Simulation summary

one Al atom adsorbed on the Cu(100) slab with an applied equibiaxial tensile strain of 3% | transition-state theory on RPBE with r²SCAN+rVV10's prefactor (remark: not checked against measurements; the prefactor is assumed, and may be tenfold off) | exchange frequency per pathway with a surface atom at 25 °C: 1.1e+08 s⁻¹ | exchange frequency per pathway with a surface atom at 100 °C: 9.9e+08 s⁻¹ | exchange frequency per pathway with a surface atom at 250 °C: 1.2e+10 s⁻¹ | exchange frequency per pathway with a surface atom at 400 °C: 5e+10 s⁻¹
single W adatom on Ag-substituted Al(111) (Ag in 1/4 of the top layer) | transition-state theory on RPBE (remark: not checked against measurements; the adatom is metastable, as it's lower once it enters or rearranges the surface; functionals disagree on its spin; the added element's arrangement is assumed; the prefactor is assumed, and may be tenfold off) | exchange frequency per pathway with a surface atom at 25 °C: 1.5e+07 s⁻¹ | exchange frequency per pathway with a surface atom at 100 °C: 2.5e+08 s⁻¹ | exchange frequency per pathway with a surface atom at 250 °C: 6.8e+09 s⁻¹ | exchange frequency per pathway with a surface atom at 400 °C: 4.5e+10 s⁻¹